Calculated properties

Q: What does r2SCAN give for BaCuAs (#187)?
A: The volumetric mass density is 6.102 g/cm3, the mean NN distance is 2.797 Å, the lattice parameter along the a axis is 4.313 Å, the unit-cell edge length c is 4.660 Å and the avg. NN distance at the Cu site (3 neighbors) is 2.490 Å.